## molybdenum [Im-3m, No. 229], substitutional Mn impurity
GGA-PBEsol results
remark: it's magnetic in only some functionals
local magnetic moment of the Mn defect atom, positive when parallel to the cell's total moment: 2.33 μ_B